Compound, Space group, Theory, Result
rhombohedral Hg2Be3Se5 (mercury beryllium selenide), R3m, SevenNet-0 (machine-learned potential), lowest zone-center optical phonon frequency (negative if imaginary) 15.91 cm^-1
triclinic Zn3PbHg2S6 (zinc lead mercury sulfide), P1, MACE-MPA-0 (machine-learned potential), lowest zone-center optical phonon frequency (negative if imaginary) 28.18 cm^-1
monoclinic Ag3Cd2PO6, C2/m, MACE-MPA-0 (machine-learned potential), lowest zone-center optical phonon frequency (negative if imaginary) 37.07 cm^-1
rhombohedral LaGaB2O6, R-3, GGA-PBEsol, "lowest zone-center optical phonon frequency (negative if imaginary) 97.69 cm^-1; relative permittivity ε_r (electronic contribution, averaged over directions) 3.661; polarization-averaged long-wavelength refractive index 1.913; birefringence n_∥ − n_⊥ relative to the optic axis -0.095"
orthorhombic Ir3PdNi4 intermetallic, Pmm2, PET-OMat-S (machine-learned potential), lowest zone-center optical phonon frequency (negative if imaginary) 50.72 cm^-1
In2TiN3, Cmmm, MACE-MPA-0 (machine-learned potential), lowest zone-center optical phonon frequency (negative if imaginary) -105.8 cm^-1
hexagonal NaCuSe (sodium copper selenide), P63/mmc, PET-OMAD-S (machine-learned potential), lowest zone-center optical phonon frequency (negative if imaginary) 48.03 cm^-1
orthorhombic Mg2Hg2S3Se, Cmm2, r²SCAN, lowest zone-center optical phonon frequency (negative if imaginary) 20.18 cm^-1
orthorhombic Ti5Cd3 intermetallic, Cmmm, GGA-PBEsol, lowest zone-center optical phonon frequency (negative if imaginary) 83.00 cm^-1
rhombohedral Hg2CdSn2S5 (mercury cadmium tin sulfide), R3m, SevenNet-0 (machine-learned potential), lowest zone-center optical phonon frequency (negative if imaginary) -54.76 cm^-1
Pd3Cu2AgIn2, R3m, SevenNet-0 (machine-learned potential), lowest zone-center optical phonon frequency (negative if imaginary) 34.79 cm^-1
monoclinic Lu2Ge2Te7, C2/m, PET-OMAD-S (machine-learned potential), lowest zone-center optical phonon frequency (negative if imaginary) -86.81 cm^-1